Task: estimate the binary-encounter-Bethe (BEB) theory on Hartree-Fock orbitals with an ωB97M-V threshold result for gaseous GeFCl2 (name: dichlorofluorogermyl radical) (remark: not checked against measurements).
Answer: Maxwellian-averaged ionization rate coefficient at an electron temperature of 2 eV 1.3e-16 m³/s, Maxwellian-averaged ionization rate coefficient at an electron temperature of 3 eV 1.3e-15 m³/s, Maxwellian-averaged ionization rate coefficient at an electron temperature of 5 eV 1e-14 m³/s and Maxwellian-averaged ionization rate coefficient at an electron temperature of 10 eV 5.9e-14 m³/s

Q: What does r2SCAN+rVV10 give for the band of the bend of GeH bonded to three Si (4 modes per cell) at the reacting site before the step H* + H* → H2(g) (at neighbouring atoms of two dimers in one row (Ge-H and Ge-H)) on (2×1)-reconstructed Si(001) with all other surface sites left bare (2.4 nm² cell)?
A: The lowest harmonic normal-mode frequency within the band is 544 cm^-1 and the upper end of the band's harmonic frequency range is 579 cm^-1.